First-principles data

Au2Ni2Pd2InGe [No. 156], superlattice with a 1 + 1 repeat by SCAN (remark: doubtful) → N(E) within ~0.4 eV of EF 0.737 states/eV per atom